DFT results

Al2Mo3W3C4 (space group P-3m1) was studied in SOGGA, where its formation energy equals -0.01 eV/atom. Be2HgZnS4 (space group R3m) was studied in DFT-LDA (remark: doubtful: it includes the strain energy of another functional's geometry), where its formation energy equals -0.77 eV/atom. Within DFT-LDA, Cr4AlInB4 (space group C2/m) is found to have a formation energy of -0.31 eV/atom. MoZrCN (space group P31m) was studied in DFT-LDA (remark: doubtful: it includes the strain energy of another functional's geometry), where its formation energy equals -0.82 eV/atom. RuZnAs (space group P4/nmm) was studied in HSE06 hybrid DFT, where its formation energy equals -0.35 eV/atom. Within r2SCAN+rVV10, In7P5As2 (space group R3m) (remark: doubtful: it includes the strain energy of another functional's geometry) is found to have a formation energy of -0.34 eV/atom. Within r2SCAN meta-GGA, Zn3Pd2 (space group P-3m1) is found to have a formation energy of -0.38 eV/atom. Within PET-MAD-S 1.6 (machine-learned potential), SnZnCu2S3Se (space group P1) is found to have a formation energy of -0.57 eV/atom. Within r2SCAN meta-GGA, Al3IrWTi (space group Amm2) is found to have a formation energy of -0.50 eV/atom. Within rev-vdW-DF2, AlZrHf2 (space group P4/mmm) is found to have a formation energy of -0.27 eV/atom. Pb3P4 (space group P-43m) was studied in DFT-LDA, where its formation energy equals 0.30 eV/atom. Within OFR2, Al5AgPd4 (space group P4/mmm) is found to have a formation energy of -0.70 eV/atom. ordered MgS0.25Te0.75 (space group P3m1) was studied in DFT (PBEsol), where its formation energy equals -0.94 eV/atom. Within DFT (PBEsol), Nb4Co5Ir3 (space group P2/m) is found to have a formation energy of -0.27 eV/atom. Within r2SCAN meta-GGA, ordered Rb0.8Li0.2I (space group R-3m) is found to have a formation energy of -1.74 eV/atom. Within HSE06 hybrid DFT, CrRbSe2 (space group R3m) is found to have a formation energy of -0.95 eV/atom.